Simulation summary

Ca adatom defect in free-standing monolayer WSe$_{2}$ (2H phase)
functional: HSE06
remark: such sites, shapes and spins missed their lab check
atomic charge of Ca by Bader partitioning, total charge -1: 0.89 e

Al$_{7}$BN$_{8}$ (Cm, No. 8), Ca$_{\mathrm{Al}}$ center, alloy with ordered site occupancy, 4b crystallographic site with 4 adjacent nitrogen atoms, 1.90 Å away on average
functional: r2SCAN
remark: this charge state isn't settled
QTAIM charge of the Ca atom with the defect in the +2 charge state: 1.43 e
QTAIM charge of the Ca atom with the defect in the -1 charge state: 1.41 e